Calculated properties

When a nearest-neighbor Ge_Zr–Y_Zr pair in monoclinic ZrO₂ (P2₁/c) (charge -1, atom: Y with 7 O at 2.17 to 2.40 Å, part of the defect) is calculated with r2SCAN ΔSCF (remark: such values missed their lab check, which had only other elements), the Y 3d core-level binding energy shift relative to substitutional Y on the Zr site in charge state -1 is 0.30 eV, the initial-state term of ΔEB(Y 3d) (reference: Y on the Zr site, defect charge -1) is 0.31 eV and the Y 3d XPS shift due to final-state effects (referenced to yttrium substituting for zirconium in the -1 charge state) is -0.01 eV.
When a nearest-neighbor Y_Hf–Cuᵢ pair in baddeleyite-type HfO₂ (charge -2, atom: Y with 7 O at 2.15 to 2.36 Å, part of the defect) is calculated with PBEsol ΔSCF on r2SCAN geometries (remark: such values missed their lab check, which had only other elements), the Y 3d core-level binding energy shift relative to substitutional Y on the Hf site in charge state -1 is -0.12 eV.